Formula; Symmetry; Case; Functional; Remark; Nitrogen adsorption energy ΔE_ads per adatom (referenced to ½ N2, negative if favorable, without zero-point correction) [eV]
RuAl; Pm-3m; freestanding 1.05 nm (110) film, 5-atomic-layer slab, ordered N adsorption on the top side at a coverage of 7.9 × 10¹⁴ atoms/cm²; RPBE on rescaled r2SCAN geometries; not checked against measurements; 0.15
Mo; Im-3m; freestanding 0.73 nm (111) film, 8-atomic-layer slab, ordered N adsorption on the top side at a coverage of 5.8 × 10¹⁴ atoms/cm²; DFT (r2SCAN); not checked against measurements; -1.76